DFT results

Compound & System & Theory & Remark & Minimum bond length d(Sn–S) for Sn in 5-fold coordination [Å] & Distance from 5-coordinate Sn to its farthest S neighbor [Å] \\
\hline
SnS-type monolayer SnS & at -2% biaxial strain, uniform polarization reversal at fixed lattice, at the transition state & r2SCAN+rVV10 & not checked against measurements & 2.55 & 3.12 \\